First-principles data

| Crystal | Symmetry | Case | Functional | Remark | Calculated band gap [eV] |
|---|---|---|---|---|---|
| TaSn2 | Fddd | (010) surface, 9.8 Å film | HSE06 | - | 0.00 |
| monoclinic Mn2Fe3Ni2 | No. 12 | (100) surface, 14.8-Å-thick slab | PBEsol+DMFT | not the ground state | 0.00 |
| tetragonal Y4Au3Zn | No. 123 | (110) surface, 5.0-Å-thick slab | HSE12s | - | 0.00 |
| monoclinic MnPdPt4 | No. 12 | - | PBEsol | not the ground state | 0.00 |
| tetragonal LaCu2P2 | No. 139 | - | EV93 | - | 0.00 |
| rhombohedral Cs4BeAsP | No. 160 | - | PBE0+SOC | - | 2.22 |
| WNi3Zn2 | P4/mmm | (101) surface, 10.3 Å film | r²SCAN | - | 0.00 |
| monoclinic Co4Ni | No. 12 | - | rev-vdW-DF2+SOC | - | 0.00 |
| orthorhombic ordered Mg0.5Hg0.5S | No. 31 | - | RS-DDH | - | 2.01 |
| tetragonal MgTaPt2 | No. 123 | (110) surface, 12.1-Å-thick slab | HISS+SOC | - | 0.00 |
| tetragonal Ba3LaAg4 | No. 123 | (110) surface, 13.9-Å-thick slab | HISS | - | 0.00 |
| orthorhombic Na2PdSe2 | No. 36 | (100) surface, 7.4-Å-thick slab | HSE06 | - | 1.03 |